With scalar-relativistic ωB97M-V, we obtain for a pair of neutral W and Pt atoms in vacuum (lowest-energy electronic solution found, vs. two non-interacting atoms) (remark: not checked against measurements; lacks spin-orbit coupling, which matters here) a V(r = 1.8 Å) of 1.634 eV, a V(r = 2 Å) of -2.055 eV and a V(r = 2.2 Å) of -3.181 eV.